First-principles data

GGA-PBEsol gives Nb2Ru [P-3m1] a mean density of states in a window of roughly ±0.2 eV centred on E$_F$ of 0.489 states/eV per atom, a modulus of rigidity (Hill average) of 97.34 GPa, an E$_{Hill}$ of 256.7 GPa, a stiffness matrix element C11 of 356.8 GPa, a stiffness matrix element C12 of 163.9 GPa and a stiffness matrix element C13 of 184.7 GPa.